compound & symmetry & system & method & theoretical smallest direct gap [eV] \\
\hline
W2Mo2S5Se3 & Cm & sheet, 1 layer & HSE06@PBE & 2.166 \\
W2Mo2S7Se & Pm & - & LDA & 1.380 \\
(001)-oriented CaCl2-type CaBr$_{2}$ surface & Pnnm & 6.5 Å film & PBE+D3(BJ) & 4.033 \\
(010)-oriented ordered Ge$_{0.5}$Si$_{0.5}$O$_{2}$ surface & Cmmm & 12.3 Å film & PBE+D3 & 2.343 \\